formula & space group & system & theory & DOS near E_F (about ±0.4 eV) [states/eV per atom] \\
\hline
Mg2Pt6B & P4/mmm, no. 123 & - & r2SCAN+SOC & 0.501 \\
Ti3Sn & Pm-3m, no. 221 & Sb_Sn center, 1 out of 8 & LDA & 1.542 \\